We ran PET-OMat-S (machine-learned potential) on wurtzite BN ([11-20], [1-100] shear strain component = +1.5%) and found that its minimum optical phonon frequency ω<sub>min</sub> at the Γ point (imaginary modes negative) is 453.6 cm-1.